Computed values

1. LiCo2GaS4 (I-42m): SCAN+rVV10 (remark: doubtful: it includes the strain energy of another functional's geometry) formation enthalpy -0.88 eV/atom
2. orthorhombic WMo₃Te₈ (Imm2, no. 44), +3% (010) biaxial strain, out-of-plane dimension fixed: rVV10 (remark: without LO-TO splitting) highest Γ-point phonon frequency 263 cm⁻¹